{"compound": "SrMg2Au2In2", "space_group": "R-3m", "method": "PET-MAD-S 1.6 (machine-learned potential)", "E_f [eV per atom]": -0.5}
{"compound": "CoNi4", "space_group": "I4/m, no. 87", "method": "HSE06", "remark": "doubtful: it includes the strain energy of another functional's geometry", "E_f [eV per atom]": -0.1}
{"compound": "YGaO3", "space_group": "Pm-3m, no. 221", "method": "LDA", "E_f [eV per atom]": -2.8}
{"compound": "C16H4Cl4N4", "space_group": "P-1", "method": "rVV10", "E_f [eV per atom]": 0.0}
{"compound": "La2Ni3", "space_group": "P-3m1, no. 164", "method": "HSE06", "E_f [eV per atom]": -0.2}
{"compound": "CdPb4Se5", "space_group": "I4/mmm, no. 139", "method": "PBEsol", "E_f [eV per atom]": -0.5}
{"compound": "SrPd2Sn2", "space_group": "P4/nmm", "method": "PBEsol", "E_f [eV per atom]": -0.7}
{"compound": "Pd3Tl2SeS", "space_group": "R3m", "method": "HSE06", "E_f [eV per atom]": -0.5}